Computed values

LDA run on AuPt₅ (C2/m), 16 GPa finished: electronic density of states near the Fermi level (within about 0.2 eV) = 1.386 states/eV per atom
SevenNet-l3i5+D3(BJ) (machine-learned potential) run on TiSn₃S₈ (P3m1), uniaxial [11̄00] strain of +1% finished: strain energy per atom = 0.721 meV per atom, σ (uniaxial, tension positive) = 1.058 GPa